ZnSnO2 (I4mm) | LDA | harmonic mean of the directional hole effective masses: 0.540 m_e | elastic stiffness c11: 133.0 GPa | elastic stiffness c12: 133.0 GPa | elastic stiffness c13: 56.85 GPa | elastic stiffness c33: 169.5 GPa
tetragonal Hf2NbN3 (I4/mmm, no. 139), -2.4% uniaxial strain parallel to [001] | PBEsol | DOS near EF (about ±0.2 eV): 0.349 states/eV per atom | strain energy: 13.18 meV atom⁻¹ | σ (uniaxial, tension positive): -16.59 GPa
triclinic SnGeSi2O8 (P1, no. 1), (001) biaxial strain, ε∥ = +1%, ε⊥ = 0 | rigid-ion Morse (force field) | strain energy: 0.219 meV atom⁻¹ | half-trace of the in-plane stress tensor (compression negative): 0.225 GPa
rhombohedral AlGaNAs (R3m, no. 160) | PBEsol | theoretical density: 4.308 g/cm3 | mean nearest-neighbor separation: 2.327 Å | lattice parameter a: 3.064 Å | c lattice constant: 26.41 Å | Al-site bond length averaged over the 3 nearest neighbours: 1.770 Å
trigonal SnSi4C5 (P3m1, no. 156), +3% uniaxial strain parallel to [11-20] | PBEsol | harmonic mean of the directional hole effective masses: 0.594 m_e | strain energy: 11.66 meV atom⁻¹ | σ (uniaxial, tension positive): 10.76 GPa
monoclinic Ge3Si13 (Cm, no. 8) | GFN1-xTB (tight binding) | volume per atom: 22.4 Å³/atom
rhombohedral Na4HgAs2 (R-3m, no. 166) | mBJ | harmonic mean of the directional hole effective masses: 0.961 m_e
TaMoSe2Te2 (P3m1) | PBE+D3(BJ) | volume per atom: 22.8 Å³/atom